amorphous SiO₂ slab bearing 4.1 OH per square nanometer of surface, band of the Si-O stretch of OH bonded to Si (mixed with the motion of the slab's own bonds; the higher in wavenumber of 2 such; one mode per cell) at the reacting site before the step O-H* + Si(nPr)Cl3 → O-Si(nPr)Cl2* + HCl, 1.5 nm² per periodic cell; r²SCAN+rVV10 (remark: not checked against measurements; one small patch, and a learned potential made the glass); IR intensity per cell with the field normal to the surface: 59 km/mol
β-Si₃N₄(0001) with NH₂ and NH coverages of 6.0 and 6.0 nm⁻², band of the antisymmetric N-H stretch of weakly hydrogen-bonded NH2 bonded to Si (one mode per cell) at the reacting site after the step N-H* + SiMe3Cl → N-SiMe2Cl* + CH4, 1.5 nm² per periodic cell; rev-vdW-DF2 (remark: not checked against measurements; the product may have lower forms); IR intensity per cell with the field normal to the surface: 16 km/mol